DFT-HSE06 predicts that BaSr2Au3In9 (space group Fmm2) has a density of states within about 0.4 eV of the Fermi energy of 0.352 states/eV per atom.

r2SCAN+rVV10 gives a Rh substitutional on Ir in CrIr (space group P-6m2) (on 1 of 18 sublattice sites) a density of states within about 0.4 eV of the Fermi energy of 0.888 states/eV per atom.

vdW-DF-C09 gives Hf2S (space group P63/mmc) a density of states within about 0.4 eV of the Fermi energy of 0.471 states/eV per atom.

DFT-r2SCAN gives Co3CuS8 (space group R-3) a density of states within about 0.4 eV of the Fermi energy of 0.562 states/eV per atom.

DFT-r2SCAN predicts that S substituting for N (next to 4 Al, 1 Mo and 1 Zr) in ZrAlMoN3 (space group I4mm) (16.7% S) has a density of states within about 0.4 eV of the Fermi energy of 0.342 states/eV per atom.

DFT-HSE06 predicts that a Zn substitutional on Au in Ni4AuIn (space group F-43m) (on 1 of 4 sublattice sites) (remark: not the ground state; doubtful) has a density of states within about 0.4 eV of the Fermi energy of 0.634 states/eV per atom.

DFT-HSE06 gives Ti substituting for Sc in YScCu2Ga2 (space group P-3m1) (1 in 6) a density of states within about 0.4 eV of the Fermi energy of 0.398 states/eV per atom.

DFT-HSE06 predicts that Hf substituting for Zr (site 1 of 2) in Zr3MoRu2Si3 (space group Cm) (1 in 9) has a density of states within about 0.4 eV of the Fermi energy of 0.226 states/eV per atom.

DFT-HSE06 gives Ga5Al3N5P3 (space group P3m1) a density of states within about 0.4 eV of the Fermi energy of 0.033 states/eV per atom.

DFT-r2SCAN gives neutral antisite As on the Te sublattice in YAsTe (space group P4/nmm) (48-atom host supercell) (remark: doubtful: the cells may differ in a second way, such as a distortion that only some of them made, so their differences needn't come from the stated change) a density of states within about 0.4 eV of the Fermi energy of 0.283 states/eV per atom.

DFT (LDA) predicts that a Fe substitutional on Co (site 3 of 3) in Co3Ni5Cu2 (space group P3m1) (16.7% Fe-doped) has a density of states within about 0.4 eV of the Fermi energy of 1.123 states/eV per atom, a spin polarisation in the vicinity of the Fermi level of -60.41 %, a net spin magnetisation per cell of 16.64 μB and a max. atomic spin moment m_s of 2.334 μB.

r2SCAN+SOC gives a Ga substitutional on Zn in La2Ir4ZnGe3 (space group P-4m2) (on 1 of 4 sublattice sites) a density of states within about 0.4 eV of the Fermi energy of 0.508 states/eV per atom.